DFT results

At the rev-vdW-DF2 with HSE06 band edges level, an interstitial Li atom (Li_i) in 2H-tungsten disulfide (with the pure elements as reservoirs) (remark: a lower state may be missing; not checked against measurements) shows a formation energy (EF = Eg/2) of -0.77 eV and a stable charge state q at midgap EF of 1 e. At the rev-vdW-DF2 with HSE06 band edges level, a Se atom occupying an O lattice site (Se_O) in m-hafnium oxide (on the 4e site with 3 Hf + 1 O neighbours at a mean 2.19 Å, with the pure elements as reservoirs) (remark: not checked against measurements) shows a formation energy (EF = Eg/2) of 6.59 eV and a stable charge state q at midgap EF of 0.00 e. At the r2SCAN+rVV10 with HSE06 band edges level, a Ru atom occupying an In lattice site (Ru_In) in InP (indium phosphide) (with the pure elements as reservoirs) (remark: not checked against measurements) shows a formation energy (EF = Eg/2) of 1.75 eV and a stable charge state q at midgap EF of 1 e. At the HSE06 level, an interstitial Co atom (Co_i) in YAl3N4 (space group Cm, #8) (an ordered alloy, with the pure elements as reservoirs) (remark: a lower state may be missing; a hybrid suits this metal reservoir poorly; not checked against measurements) shows a formation energy (EF = Eg/2) of 1.38 eV, a stable charge state q at midgap EF of 1 e, a formation energy (charge +3, Fermi level at VBM) of -2.45 eV, a formation energy (charge +2, Fermi level at VBM) of -1.67 eV, a formation energy (charge +1, Fermi level at VBM) of -0.49 eV and a formation energy (charge 0, Fermi level at VBM) of 2.30 eV. According to r2SCAN with HSE06 band edges, an interstitial N atom (N_i) in B4C (boron carbide) (space group Cm, #8) (with the pure elements as reservoirs) (remark: a lower state may be missing; not checked against measurements) has a formation energy (EF = Eg/2) of 1.19 eV and a stable charge state q at midgap EF of -1 e. At the rev-vdW-DF2 with HSE06 band edges level, a Pb atom occupying a Sn lattice site (Pb_Sn) in ordered inverse spinel zinc orthostannate (space group P4122, #91) (with the pure elements as reservoirs) (remark: not checked against measurements) shows a formation energy (EF = Eg/2) of 2.77 eV and a stable charge state q at midgap EF of 0.00 e. At the rev-vdW-DF2 with HSE06 band edges level, an Al atom occupying a Mo lattice site (Al_Mo) in rhombohedral molybdenum disulfide (with the pure elements as reservoirs) (remark: not checked against measurements) shows a formation energy (EF = Eg/2) of 2.78 eV and a stable charge state q at midgap EF of -1 e. According to HSE06, a Si atom occupying a Ga lattice site (Si_Ga) in β-gallium oxide (on the 4i site with 4 O neighbours at a mean 1.85 Å, with the pure elements as reservoirs) (remark: not checked against measurements) has a formation energy (EF = Eg/2) of -3.32 eV, a stable charge state q at midgap EF of 1 e and a formation energy (charge +1, Fermi level at VBM) of -5.44 eV.